When hexagonal BN (#187) is calculated with non-SCC DFTB+LJ (tight binding) (remark: doubtful), the directional harmonic mean hole mass ⟨1/mh*⟩⁻¹ is 0.948 mₑ.

When monoclinic Al12Sb3PAs8 (#8) is calculated with DFT (LDA), the directional harmonic mean hole mass ⟨1/mh*⟩⁻¹ is 0.218 mₑ.

We ran DFT-PBE on cubic Al4AsP3 (#215) and found that its directional harmonic mean hole mass ⟨1/mh*⟩⁻¹ is 0.313 mₑ, its GH is 45.24 GPa, its aggregate Young's modulus Y (VRH) is 113.9 GPa, its largest normal-mode wavenumber at the simulation cell's Brillouin-zone center is 414.5 1/cm, its excess enthalpy over a mechanical mixture of F-43m AlP and F-43m AlAs is 6.193 meV per atom and its Voigt-Reuss-Hill Poisson ratio ν_VRH is 0.259.

When otavite (CdCO3) is calculated with PBE+D3(BJ), the directional harmonic mean hole mass ⟨1/mh*⟩⁻¹ is 1.648 mₑ.

When a sheet of monoclinic SnSSe (#8) (1 layer) is calculated with DFT (LDA), the directional harmonic mean hole mass ⟨1/mh*⟩⁻¹ is 0.438 mₑ.

When monoclinic Al2In3P5 (#8) is calculated with DFT-PBEsol, the directional harmonic mean hole mass ⟨1/mh*⟩⁻¹ is 0.235 mₑ.

We ran DFT-PBEsol on triclinic Ga4InAs2P3 (#1) and found that its directional harmonic mean hole mass ⟨1/mh*⟩⁻¹ is 0.142 mₑ and its excess enthalpy over a mechanical mixture of I-4 InGa4As5 and I-4 InGa4P5 is 3.106 meV per atom.

We ran DFT-PBEsol on monoclinic Ga3Al5In2Sb10 (#6) (remark: doubtful: the gap is so narrow that the bands may be inverted) and found that its directional harmonic mean hole mass ⟨1/mh*⟩⁻¹ is 0.090 mₑ.

When cubic CdLi6Cl8 (#225) is calculated with DFT-PBE (remark: doubtful), the directional harmonic mean hole mass ⟨1/mh*⟩⁻¹ is 1.516 mₑ.

We ran SCAN on MgZn2CdO4 (Pm) and found that its directional harmonic mean hole mass ⟨1/mh*⟩⁻¹ is 0.641 mₑ and its excess enthalpy over a mechanical mixture of Amm2 MgZn3O4 and Amm2 MgCd3O4 is 21.09 meV per atom.

When monoclinic NbBiScLiO6 (#6) is calculated with DFT-PBE (remark: doubtful), the directional harmonic mean hole mass ⟨1/mh*⟩⁻¹ is 1.668 mₑ.

When Sc2YInAl2N6 (P1) is calculated with DFT-r2SCAN, the directional harmonic mean hole mass ⟨1/mh*⟩⁻¹ is 1.974 mₑ and the excess enthalpy over a mechanical mixture of Cc ScInAlN3 and Cc ScYAlN3 is 5.196 meV per atom.